Compound & System & Functional & Remark & Segregation energy from its most stable form, off the lattice sites beside an empty Si site, in bulk TiSi2 (negative if bound) (most stable site) [eV] \\
\hline
substitutional C_Si at the coincidence-site interface of C54-structure TiSi$_{2}$(001) with TiN(111) terminated by N & interfacial area of 1.38 nm² per solute, 7:19 surface-cell matching, rotated 4.2°, strains of -3.1% and -3.6% applied to TiN, a the shortest and c the longest lattice axis & PBEsol & not checked against measurements; an idealized interface, with no sites tried inside the TiN; the solute relaxes over 1 Å off that site & -2.58 \\